Computed values

When hexagonal ordered Zr₀.₅Ti₀.₅As (P6̄m2) is calculated with MS-PBEl, the volume is 18.8 Å³ per atom.
We ran r²SCAN on orthorhombic BaCu₃O₄ (Cmmm) (uniaxial strain ε = +1.5% along [001]) and found that its lowest optical phonon at the zone centre (negative if imaginary) is 107.1 cm⁻¹.